bilayer with Ca(OH)2 on top of SbI3 | r2SCAN+rVV10 with HSE06 band edges (remark: this method failed a lab check: barrier for holes) | hole barrier from the lower sheet into the upper -0.308 eV
tetragonal ZrO2 (100)/RuTe2 (110) | r2SCAN+rVV10 | work of separation 0.791 J/m² | shortest distance across 2.12 Å | interface dipole -1.05 eV
TiAl3 (101)/CaPtO3 (010) interface | r2SCAN+rVV10 with HSE06 band edges (remark: this method failed a lab check: a barrier's change between two metals on one substrate) | electron barrier 0.600 eV | hole barrier 2.51 eV
Ba2CaWO6 (101)/Sb2Te3 (0001) | r2SCAN+rVV10 | work of separation 0.396 J/m² | shortest distance across 3.11 Å | interface dipole -1.19 eV
orthorhombic titanium gallium germanide (Ti2GaGe3) [C222], (110)-oriented surface | r2SCAN | surface energy 1.52 J/m2
monoclinic Sr3PtSn3 intermetallic [C2/m] | r2SCAN | magnetic moment 0.00 μB/atom
R-3m SrSn2As2(0001) on P63/mmc Hf(0001) | r2SCAN+rVV10 | work of separation 1.55 J/m² | shortest distance across 2.87 Å | contact potential -0.895 eV
SrS2 (112)/CrN (100) heterostructure | r2SCAN+rVV10 with HSE06 band edges | valence offset (film less substrate) -0.220 eV | conduction offset (film less substrate) 0.537 eV